Calculated properties

We ran hybrid DFT (HSE06) on the (110) surface of BaGeAs2 [I-42d] (10.5 Å film) and found that its average nearest-neighbor distance is 2.594 Å, its slab thickness between the outermost nuclei is 9.256 Å and its shortest interatomic distance d_min is 2.279 Å. When a sheet of Ge2ZrF8 [C2/m] (1 layer) is calculated with r2SCAN+rVV10, the average nearest-neighbor distance is 1.952 Å, the distance between the outermost atomic planes is 2.812 Å, the a-axis lattice constant is 7.232 Å and the b-axis length is 9.113 Å. When the (11-20) surface of MgYAlGe2 [P3m1] (8.5 Å film) is calculated with DFT (r2SCAN), the average nearest-neighbor distance is 2.626 Å, the slab thickness between the outermost nuclei is 6.767 Å and the shortest interatomic distance d_min is 2.499 Å. We ran DFT (r2SCAN) on the (100) surface of CrMo3C4 [Imm2] (4.3 Å film) and found that its average nearest-neighbor distance is 2.016 Å, its slab thickness between the outermost nuclei is 2.725 Å and its shortest interatomic distance d_min is 1.944 Å. We ran DFT (PBEsol) on the (010) surface of Ni5Ge [Cmmm] (20.7 Å film) and found that its average nearest-neighbor distance is 2.442 Å, its slab thickness between the outermost nuclei is 18.88 Å and its shortest interatomic distance d_min is 2.412 Å. When the (110) surface of AlMn2Si [P4/mmm] (4.1 Å film) is calculated with DFT (r2SCAN), the average nearest-neighbor distance is 2.490 Å, the slab thickness between the outermost nuclei is 2.808 Å and the shortest interatomic distance d_min is 2.476 Å. We ran DFT (r2SCAN) on the (11-20) surface of Ir3Si2 [P-3m1] (6.0 Å film) and found that its average nearest-neighbor distance is 2.373 Å, its slab thickness between the outermost nuclei is 4.035 Å and its shortest interatomic distance d_min is 2.345 Å. We ran rVV10 on an atomically thin sheet of PuBr3-type neodymium tribromide (1 layer) and found that its average nearest-neighbor distance is 2.988 Å, its distance between the outermost atomic planes is 4.361 Å, its a-axis lattice constant is 4.135 Å and its b-axis length is 9.188 Å. When a film with its surfaces parallel to the (10-10) planes of Cu2RhSc3 (about 8 Å thick ({211} on the underlying cubic axes), with Ni for the outermost Cu) is calculated with DFT (PBEsol), the average nearest-neighbor distance is 2.588 Å, the distance between the outermost atomic planes is 6.484 Å and the shortest interatomic distance between a substituted site and the remainder of the film is 2.405 Å. When the (110) surface of Zn2Mg3Sr4 [C2/m] (17.0 Å film) is calculated with DFT (r2SCAN), the average nearest-neighbor distance is 3.062 Å, the slab thickness between the outermost nuclei is 16.73 Å and the shortest interatomic distance d_min is 2.744 Å. We ran DFT (r2SCAN) on the (11-20) surface of MoWZn2N4 [P-6m2] (7.2 Å film) and found that its average nearest-neighbor distance is 1.912 Å, its slab thickness between the outermost nuclei is 6.586 Å and its shortest interatomic distance d_min is 1.826 Å. When the (001) surface of RhIr2 [I4/mmm] (11.4 Å film) is calculated with DFT (r2SCAN), the average nearest-neighbor distance is 2.663 Å, the slab thickness between the outermost nuclei is 9.435 Å and the shortest interatomic distance d_min is 2.645 Å. We ran DFT (r2SCAN) on the (110) surface of CuFe2Hf3 [P4/mmm] (6.6 Å film) and found that its average nearest-neighbor distance is 2.615 Å, its slab thickness between the outermost nuclei is 4.536 Å and its shortest interatomic distance d_min is 2.505 Å. We ran DFT (r2SCAN) on the (110) surface of Sc2TiZn3 [P4/mmm] (13.7 Å film) and found that its average nearest-neighbor distance is 2.757 Å, its slab thickness between the outermost nuclei is 11.74 Å and its shortest interatomic distance d_min is 2.647 Å. When the (100) surface of CsNa2TaS4 [I-42m] (10.8 Å film) is calculated with hybrid DFT (HSE06), the average nearest-neighbor distance is 2.551 Å, the slab thickness between the outermost nuclei is 9.989 Å and the shortest interatomic distance d_min is 2.251 Å. When the (10-10) surface of Pd4Sc3Mg2 [P-3m1] (7.9 Å film) is calculated with DFT (r2SCAN), the average nearest-neighbor distance is 2.690 Å, the slab thickness between the outermost nuclei is 6.582 Å and the shortest interatomic distance d_min is 2.630 Å. We ran DFT (r2SCAN) on the (010) surface of HfZr2N [Immm] (10.9 Å film) and found that its average nearest-neighbor distance is 2.214 Å, its slab thickness between the outermost nuclei is 9.064 Å and its shortest interatomic distance d_min is 2.081 Å. We ran DFT (PBEsol) on the (100) surface of V4Ru4Ir5 [I4/m] (4.8 Å film) and found that its average nearest-neighbor distance is 2.440 Å, its slab thickness between the outermost nuclei is 4.560 Å and its shortest interatomic distance d_min is 2.381 Å. We ran DFT (r2SCAN) on the (001) surface of Mo2Nb2Zr [Cmcm] (4.7 Å film) and found that its average nearest-neighbor distance is 2.617 Å, its slab thickness between the outermost nuclei is 2.835 Å and its shortest interatomic distance d_min is 2.536 Å. We ran hybrid DFT (HSE06) on the (100) surface of MgAg2TiS4 [I-4] (14.1 Å film) and found that its average nearest-neighbor distance is 2.332 Å, its slab thickness between the outermost nuclei is 14.48 Å and its shortest interatomic distance d_min is 2.168 Å. When the (110) surface of Cu9Ag [P4/m] (12.2 Å film) is calculated with DFT (r2SCAN), the average nearest-neighbor distance is 2.482 Å, the slab thickness between the outermost nuclei is 11.34 Å and the shortest interatomic distance d_min is 2.419 Å. We ran DFT (r2SCAN) on the (10-11) surface of Rh6Nb7 [R-3m] (4.4 Å film) and found that its average nearest-neighbor distance is 2.546 Å, its slab thickness between the outermost nuclei is 3.564 Å and its shortest interatomic distance d_min is 2.515 Å. When a film with its surfaces parallel to the (311) planes of nickel disilicide (NiSi2) (about 15 Å thick, with Ge for the outermost Si) is calculated with DFT (PBEsol), the average nearest-neighbor distance is 2.291 Å, the distance between the outermost atomic planes is 13.87 Å and the shortest interatomic distance between a substituted site and the remainder of the film is 2.411 Å. When the (101) surface of W4VSi3 [I4/mcm] (6.4 Å film) is calculated with DFT (r2SCAN), the average nearest-neighbor distance is 2.498 Å, the slab thickness between the outermost nuclei is 5.164 Å and the shortest interatomic distance d_min is 2.437 Å.